First-principles data

According to r2SCAN+rVV10, a polar orthorhombic ZrO2(111) thin film (space group Pca2_1) with gold (111) top and bottom electrodes shorted together (6 cation layers thick, fcc Au strained to match the film, abrupt interfaces, single domain, polarization referenced to cubic fluorite) (remark: this method missed its lab check; the electrode is strained by up to 6.8%; an electrode reconstructed; includes any change in the interface's bonding) has a Φn(P away from electrode) − Φn(P toward electrode) of 0.31 eV and an effective screening length of 0.051 Å.

According to LDA on r2SCAN+rVV10 geometries, a wurtzite Al0.86B0.14N(0001) thin-film capacitor with its top and bottom Rh(111) electrodes shorted together (8 cation layers thick, ordered alloy with minority cations in zigzag chains, fcc Rh strained to match the film, abrupt interfaces, single domain) (remark: the same calculation in r2SCAN+rVV10 missed its lab check; includes any change in the interface's bonding) has a Φn(P away from electrode) − Φn(P toward electrode) of 0.82 eV.

At the PBEsol with a finer k-mesh on r2SCAN+rVV10 geometries level, a shorted capacitor of polar (Pca21) Hf0.5Zr0.5O2 (001) between Ti-ended TiN(111) electrodes (8 cation planes thick, ordered alloy, rock-salt TiN strained to fit the film, abrupt single-domain model, polarization counted from cubic fluorite, with 1/2 O removed for each outermost cation at its top interface, at the bottom electrode) (remark: the same calculation in r2SCAN+rVV10 missed its lab check; includes any change in the interface's bonding) shows a Φn(P away from electrode) − Φn(P toward electrode) of 0.50 eV.

At the r2SCAN+rVV10 level, a short-circuited Co(0001)/ZrO2(111)/Co(0001) capacitor with a polar Pca2_1 film (film thickness: 6 cation planes, electrodes: hcp Co strained to the film, interfaces: abrupt, single domain, P reference: cubic fluorite) (remark: this method missed its lab check; an electrode reconstructed; includes any change in the interface's bonding) shows a Φn(P away from electrode) − Φn(P toward electrode) of -0.06 eV and an effective screening length of -0.008 Å.